First-principles data

Compound & Symmetry & Method & Average volume per atom [Å^3/atom] \\
\hline
TlAuSe & Cmcm, #63 & PET-MAD-S 1.6 (machine-learned potential) & 29.4 \\